Calculated properties

| compound | space group | functional | density of states within about 0.4 eV of the Fermi level [states/eV per atom] |
|---|---|---|---|
| orthorhombic TiW3S6Se2 | Imm2 | PBE+D3(BJ) | 0.305 |